Si: silicon with 1 Li and 1 H added, and 1 Si removed, in charge state −2, structure 6e6780 | PBEsol | energy relative to the initial configuration -0.02 eV